ScTi (#57); DFT-r2SCAN; magnetic moment per atom 0.00 Bohr magnetons per atom
MnNi3Ga (C2/c), (100) surface; DFT-r2SCAN; surface energy 1.75 J/m²
FeCo5Ga2 (#139); r²SCAN, with independent particles; optical constant k of the film at 248 nm 1.93; refractive index n of the film at 248 nm 1.73
Ga2SnTe (#122); DFT-r2SCAN; lattice contribution to the thermal conductivity at 300 K, maximized over direction (Boltzmann equation, r2SCAN functional) 9.22 W/(m K)
Li2NiF4 (Imma); r²SCAN+U; maximum local moment m_max 1.74 Bohr magnetons; saturation magnetization 0.00 T; magnetic energy difference ΔE = E_other − E_FM (lowest-energy other order) -1 meV per magnetic atom
Ga3AlP4 (#121); full matrix elements in PBEsol, on HSE06's bands; electron mobility calculated with full electron–phonon matrix elements 280 cm²/(V s)
BaTaO3 (Pm-3m), start: PBEsol; G0W0@PBEsol; quasiparticle renormalization factor Z at E_F from G₀W₀ on top of PBEsol 0.664; G0W0 band narrowing at the Fermi level (PBEsol starting point) 8 %; occupied bandwidth from G₀W₀ on top of PBEsol 1.13 eV
Ca4MgZn(AsO4)4·4H2O (#2); DFT-HSE06; calculated electronic band gap E_g with SOC included 5.85 eV
Fe3AlSi2 (#191); DFT-r2SCAN; volume per atom 13.5 Å^3/atom
AsSe2 (#5); Boltzmann equation in r²SCAN+rVV10; ratio of coherence conductivity κ_c to total lattice thermal conductivity κ_L at 300 K (BTE with the r2SCAN functional) 10.93 %; κ_ph anisotropy ratio (max/min, 300 K, r2SCAN-BTE) 5.16; smallest principal value of the lattice thermal conductivity tensor at 300 K from the Boltzmann transport equation with r²SCAN 0.28 W/(m K); mean ratio of phonon line width to phonon frequency at 300 K (DFT-BTE, r2SCAN) 2.29 %; lattice thermal conductivity (κ_xx + κ_yy + κ_zz)/3 at 300 K (r2SCAN, BTE) 1.00 W/(m K)
Ni2BiTe (P-6m2); r²SCAN+rVV10; ΔH_f -0.11 eV per atom
A15 Mo3Ge (Pm-3n); r²SCAN with the coupling to phonons; Sommerfeld constant from r2SCAN with any spin-orbit coupling correction included 6.68 mJ/(mol K²)